First-principles data

Within transition-state theory on r2SCAN+rVV10 with PBEsol's prefactor, a single Ni adatom on Pt(111) under 3% of biaxial tension (remark: not checked against measurements; the slab's magnetism may be an artefact) is found to have a single-path hopping rate in the most favorable direction at 25 °C of 4e+08 s⁻¹, a single-path hopping rate in the most favorable direction at 100 °C of 2.5e+09 s⁻¹, a single-path hopping rate in the most favorable direction at 250 °C of 2.1e+10 s⁻¹ and a single-path hopping rate in the most favorable direction at 400 °C of 6.8e+10 s⁻¹.